Simulation summary

HSE06+D3(BJ) predicts that C10H6F6N2O2 (space group P-1, no. 2) (at 4 GPa) has a calculated minimum direct energy gap of 4.149 eV and a directionally averaged hole effective mass (harmonic mean) of 2.836 mₑ.
DFT (r2SCAN) gives BaHgAsF (space group P4/nmm, no. 129) an enthalpy of formation of -1.92 eV per atom.
vdW-DF2 predicts that ZnCoCr3AlSe8 (space group R3m, no. 160) (remark: not the ground state) has a total magnetic moment per atom of 0.84 μ_B/atom.
DFT-PBEsol predicts that Au2GaSn2 (space group Cmc2_1, no. 36) (-2.4% uniaxial deformation along [010]) has a cell volume per atom of 23.6 A^3/atom.